Calculated properties

At the r2SCAN+rVV10 level, the head-to-tail 90° domain wall on (011) in polar orthorhombic (Pca21) ZrO2 (a twin that exchanges b and c, by the operation (a,c,-b)) (remark: not checked against measurements) shows a theoretical energy band gap (of a single domain, on the supercell's k-mesh) of 4.4 eV, a theoretical energy band gap (with the walls, on the supercell's k-mesh) of 4.0 eV, a VBM energy measured from the VBM of a single domain of 0.06 eV, a conduction band minimum relative to that of a single domain of -0.32 eV and a size of the potential step across the wall of 0.36 eV.

According to LDA, P42/nmc-phase ZrO2 whose cation sites are 9.38% Pb and whose O sites are 4.69% vacant, the vacancies compensating the dopant (stress-free, one quasi-random Zr29Pb3O61 cell) (remark: not checked against measurements; the tetragonal cell is distorted, and is tetragonal only on average) has a ⟨ε∞⟩ of 5.71.

According to harmonic transition-state theory on rev-vdW-DF2, the reaction CH2C(C)CH* → CH2CC* + CH* on N-terminated ε-TaN(10-11) (remark: this method missed its lab check on barriers) has a log10 k_fwd (s⁻¹) at 200 °C of -1.8, a log10 k_fwd (s⁻¹) at 300 °C of 0.9, a log10 k_fwd (s⁻¹) at 400 °C of 2.8 and a common logarithm of the rate constant of the back reaction in s⁻¹ per site, at 300 °C and unit coverages of -12.4.

At the HSE06 level, substitutional As on the Si site complexed with substitutional As on the Si site in α-quartz SiO2 (charge +1, spin 1/2, about C1 symmetry, nucleus: O with 2 As at 1.68 to 2.00 Å, 2.0 Å from the atom with the most spin) (remark: this charge is never the stable one) shows a ¹⁷O HFC principal value Aii (lowest in magnitude) of -104 MHz, an oxygen-17 hyperfine interaction tensor eigenvalue with the middle absolute value of -105 MHz, a principal component of A(¹⁷O) with the largest absolute value of -232 MHz and a core-polarization contribution to the ¹⁷O isotropic hyperfine coupling constant of 35.0 MHz.

According to HSE06 on r2SCAN geometries, an In atom (bonded to 5 O; 3.65 Å from the defect) at an O vacancy (charge 0; the missing O was bonded to 3 In; nearest metals In at 1.9 Å, In at 2.0 Å, In at 3.0 Å, Zn at 3.3 Å and In at 3.6 Å) in amorphous InGaZnO4 of low density (4.75 g/cm³) (remark: such values missed their lab check, which had only other elements; a learned potential made the glass) has a ¹¹⁵In quadrupolar coupling constant C_Q of 286 MHz.

According to r2SCAN, wurtzite-type GaN ((0001) film at -2% biaxial strain, single domain) (remark: not checked against measurements) has a C11 of 397 GPa, a C12 of 164 GPa, a C13 of 104 GPa, a C33 of 443 GPa and a C44 of 94 GPa.

When RuO4 (phase not stated) is measured, the formation enthalpy is -239.3 kJ/mol. According to r2SCAN+rVV10//rev-vdW-DF2, cubic RuO4 (remark: not checked against measurements) has a formation energy from the elements of -0.7 eV/atom.

At the ωB97M-V/SMD//B3LYP-D4 with 12 explicit outer waters level, aqueous-phase [Ce(C3H2O4)(H2O)8]+ (tricapped trigonal prismatic, doublet, ligand bound by 1 carboxyl O; ligand, in any protonation state: malonate) shows a Σq_IAO(outer H2O) of 0.10 e.

At the PBEsol on HSE06 geometries level, C on Si's site next to Zn on Si's site in diamond cubic Si (Fd-3m) (charge -1, spin 1/2, about Cs symmetry, nucleus: Si with 4 Si at 2.36 to 2.38 Å, 2.37 Å from the atom with the most spin, mean of 2 alike) (remark: the isotropic part lacks core polarization) shows an A_iso(²⁹Si) of -16.5 MHz and a ²⁹Si anisotropic HFCC A_aniso (A∥ = A_iso + 2A_aniso) of -4.93 MHz.

At the r2SCAN level, an O atom (bonded to 1 In and 2 Ga; 3.72 Å from the defect) at interstitial H (charge -1; as H on metal; nearest metals In at 1.9 Å, In at 2.1 Å, In at 3.0 Å, Zn at 3.3 Å and Ga at 3.6 Å) in amorphous In-Ga-Zn oxide (In:Ga:Zn = 4:2:3) (remark: such values missed their lab check; a learned potential made the glass; usually not the lowest form at this charge) shows a nuclear quadrupole coupling constant C_Q of ¹⁷O of 5.03 MHz and a ηQ of 0.26.

At the r2SCAN on r2SCAN+rVV10 geometries level, a Hf atom (bonded to 3 N and 5 C, and to O of the surface) of intact adsorbed HfCp(NMe2)3 on amorphous HfO2 surface with OH at an areal density of 6.7 nm⁻² (coverage 0.84 per nm²) (remark: one small patch, and a learned potential made the glass; at best metastable, as a reacted form is lower; a bond of the surface opens) shows a Bader charge on Hf in the ground state of 2.38 e, a net Bader charge of the core-ionized hafnium atom, core-hole charge included of 2.34 e and a Bader electrons gained by the adsorbate upon core-hole creation (overestimates the charge transfer) of 0.19.

At the r2SCAN level, an O atom (bonded to 3 Ga; 3.63 Å from the defect) at interstitial H (charge -1; as a hydroxyl; nearest metals Ga at 2.4 Å, Ga at 2.4 Å, Ga at 2.5 Å, Ga at 2.8 Å and Ga at 3.2 Å) in glassy Ga2O3 (remark: not checked against measurements; a learned potential made the glass; metals trap two of the electrons, and in HSE06 such forms are almost never as stable as charge +1; includes a lasting rearrangement of the glass; without the cell's charged background, about 0.2 eV higher per unit of positive charge; with the core hole its sign may differ) shows an initial-state O 1s core-level binding energy shift relative to the O average in the defect-free film of -0.02 eV and an initial-state ΔBE(O 1s) vs. the same atom without the defect of 0.20 eV.